Q: What does r2SCAN molecular dynamics give for one impact of a neutral 75 eV Ar atom on surface-fluorinated monoclinic HfO2(-111) (F areal density 18.3 nm⁻²) (normal incidence (polar angle 0°), impact parameter 0.1 Å to the highest atom (F), 0.08 Å to F 1.8 Å above the top and 0.69 Å to Hf at the top, slab temperature 0 K, depths below the host's topmost atom, negative above) (remark: one trajectory, not a mean)?
A: The total kinetic energy of the slab atoms after 56.8 fs is 26.91 eV, the total kinetic energy of the slab atoms after 98.3 fs is 16.15 eV, the total kinetic energy of the slab atoms after 139.5 fs is 14.57 eV, the total kinetic energy of the slab atoms after 181.9 fs is 14.69 eV, the total kinetic energy of the slab atoms after 224.3 fs is 12.66 eV and the total kinetic energy of the slab atoms after 474.4 fs is 10.08 eV.

Task: estimate the r2SCAN molecular dynamics result for one impact of a neutral 25 eV Br atom on Br-passivated 2×1 Si(100) surface with each dimer atom capped by a single Br (polar angle 0°, aim 0.1 Å from highest Si, trajectory clearing Br at 2.1 Å above the top by 0.77 Å and Si at the top by 0.10 Å, T_slab = 0 K, depth origin at the host's highest atom, positive downward) (remark: one trajectory, not a mean).
Answer: total kinetic energy of the slab atoms after 1.2 fs 0.00 eV, total kinetic energy of the slab atoms after 9.2 fs 0.00 eV, total kinetic energy of the slab atoms after 17.3 fs 0.00 eV, total kinetic energy of the slab atoms after 25.4 fs 0.02 eV, total kinetic energy of the slab atoms after 34.2 fs 1.38 eV and total kinetic energy of the slab atoms after 37.3 fs 4.29 eV

Task: estimate the r2SCAN molecular dynamics result for one impact of a neutral 50 eV Ar atom on rearranged form of amorphous Al2O3 with F (incident along the normal, aimed at a point 0.1 Å from the middle of the widest gap between the top atoms, on a line that passes 0.39 Å from Al 1.4 Å below the top and 1.55 Å from O 0.9 Å below the top, slab at 0 K, depths below the host's highest atom, negative above it) (remark: one trajectory, not a mean; a learned potential made the glass).
Answer: total kinetic energy of the slab atoms after 33.1 fs 30.08 eV, total kinetic energy of the slab atoms after 52.9 fs 20.00 eV, total kinetic energy of the slab atoms after 102.1 fs 12.51 eV, total kinetic energy of the slab atoms after 124.8 fs 13.33 eV, total kinetic energy of the slab atoms after 146.2 fs 12.87 eV and total kinetic energy of the slab atoms after 187.4 fs 11.73 eV

Q: What does r2SCAN molecular dynamics give for one impact of a neutral 5 eV Cl atom on rearranged form of amorphous Si3N4 with NH2 and NH (incident along the normal, on a line that passes 1.12 Å from N 4.2 Å below the top and 0.41 Å from Si 5.2 Å below the top, slab at 0 K, depths below the host's highest atom, negative above it) (remark: one trajectory, not a mean; a learned potential made the glass)?
A: The total kinetic energy of the slab atoms after 350.8 fs is 1.17 eV.

Task: estimate the r2SCAN molecular dynamics result for one impact of a neutral 25 eV Xe atom on (2×1)-O phase on Mo(110), with half a monolayer of O in threefold hollow sites (incident along the normal, on a line that passes 0.97 Å from Mo 0.1 Å below the top and 1.70 Å from Mo at the top, slab at 0 K, depths below the host's highest atom, negative above it) (remark: one trajectory, not a mean).
Answer: total kinetic energy of the slab atoms after 61.2 fs 10.28 eV, total kinetic energy of the slab atoms after 103.1 fs 10.28 eV, total kinetic energy of the slab atoms after 187.1 fs 6.45 eV, total kinetic energy of the slab atoms after 268.1 fs 10.79 eV, total kinetic energy of the slab atoms after 340.1 fs 7.39 eV and total kinetic energy of the slab atoms after 412.1 fs 5.79 eV

Task: estimate the r2SCAN molecular dynamics result for one impact of a neutral 25 eV Ar atom on clean Al(100) surface (normal impact on a slab at 0 K, aimed 0.1 Å away from the topmost Al, with a top Al atom 0.10 Å off the incident axis and another Al, 2.1 Å deep, 1.90 Å off it, signed depth from the topmost host atom, negative outward) (remark: one trajectory, not a mean).
Answer: total kinetic energy of the slab atoms after 63.2 fs 17.14 eV, total kinetic energy of the slab atoms after 105.3 fs 6.37 eV, total kinetic energy of the slab atoms after 147.7 fs 4.75 eV, total kinetic energy of the slab atoms after 190.6 fs 5.02 eV, total kinetic energy of the slab atoms after 245.1 fs 3.34 eV and total kinetic energy of the slab atoms after 268.5 fs 3.70 eV

Task: estimate the r2SCAN molecular dynamics result for one impact of a neutral 5 eV O atom on clean (100) surface of TiN (normal impact, line of incidence missing the top N by 1.08 Å and the Ti 0.2 Å below the top by 1.12 Å, substrate at 0 K, z measured downward from the highest host atom, z < 0 above) (remark: the total energy wasn't well conserved; one trajectory, not a mean).
Answer: total kinetic energy of the slab atoms after 44.6 fs 2.56 eV, total kinetic energy of the slab atoms after 54.7 fs 2.98 eV, total kinetic energy of the slab atoms after 81 fs 4.86 eV, total kinetic energy of the slab atoms after 175.3 fs 3.71 eV, total kinetic energy of the slab atoms after 263.5 fs 4.38 eV and total kinetic energy of the slab atoms after 306 fs 2.80 eV